Compound	Space group	System	Method	Result
ordered Ba<sub>0.5</sub>Ca<sub>0.5</sub>ZrO<sub>3</sub>	Pmm2	fixed BaSrZr<sub>2</sub>O<sub>6</sub> cell	GGA-PBEsol	mean distance to the nearest neighbour 2.160 Å; mean distance from the Ca site to its 12 nearest neighbours 2.902 Å
Li<sub>6</sub>SiWTe<sub>8</sub>	P-42m	+1.6% equibiaxial strain in (001), other strain components zero	GGA-PBE	mean distance to the nearest neighbour 2.641 Å; shortest distance from Te to its first shell of neighbours 2.550 Å; longest distance from Te to its first shell of neighbours 2.879 Å
CoAl<sub>2</sub>	C2/c	fixed CoIn<sub>2</sub> cell	GGA-PBEsol	mean distance to the nearest neighbour 2.606 Å; mean distance from the Al site to its 4 nearest neighbours 2.647 Å
AuAgSn<sub>3</sub>	C2	sheared by +3.6% between the [001] and [010] axes	GGA-PBEsol	mean distance to the nearest neighbour 2.763 Å; shortest distance from Ag to its first shell of neighbours 2.771 Å; longest distance from Ag to its first shell of neighbours 3.126 Å